Calculated properties

| formula | space group | case | functional | net atomic charge of Ar from Bader analysis, defect charge state 0 [e] |
|---|---|---|---|---|
| wurtzite cadmium(II) selenide | - | interstitial Ar | r²SCAN+rVV10 | -0.10 |
| ordered Hf₀.₅Zr₀.₅O₂ | P2₁ | interstitial Ar, alloy with ordered site occupancies | DFT (r2SCAN) | -0.04 |